Computed values

* Mo2N [I41/amd], free-standing 0.75 nm thick (101) film, 12 atomic layers, both faces Mo-terminated and cut 0.94 Å above the next Mo/N layer, 300 K, current along [010]: PBEsol + non-self-consistent spin-orbit coupling on rescaled r2SCAN geometries (remark: not checked against measurements) ballistic Landauer conductance per unit width at μ − E_F = +0.2 eV 3.26 G₀/nm
* cation-anion co-doped m-ZrO₂ (P21/c), Gd on 12.5% of cation sites, F on 6.25% of anion sites, fully relaxed Zr₂₈Gd₄O₆₀F₄ supercell, one special quasi-random structure: r2SCAN+rVV10 average AIM (Bader) charge of Gd 2.21 e
* acid dissociation [Cr(C₂H₃O₂)(H₂O)₅]²⁺ ⇌ [Cr(C₂H₃O₂)(OH)(H₂O)₄]⁺ + H⁺ in water, ligand, in any protonation state: acetate: PBE0-D3(BJ)/SMD//B3LYP-D4 with no outer waters and a literature proton hydration energy (remark: the same calculation in ωB97M-V/SMD missed its lab check; the method's mean absolute error on like measurements is 4.1 log units) −log₁₀ K_a (T = 25 °C) 0.4
* 4H-carborundum [P6₃mc], Sc-Si pair (Sc_{Si}–Si_{C}), 4H polytype, charge 0, spin 1/2, on the quasi-cubic site of C and the quasi-cubic site of Si, about C3v symmetry, nucleus: Si with 4 C at 1.90 Å, 3.22 Å from the atom with the most spin: PBEsol on HSE06 geometries (remark: the isotropic part lacks core polarization) ²⁹Si isotropic hyperfine coupling constant -25.2 MHz, ²⁹Si dipolar hyperfine coupling T (A∥ = a_iso + 2T) -0.36 MHz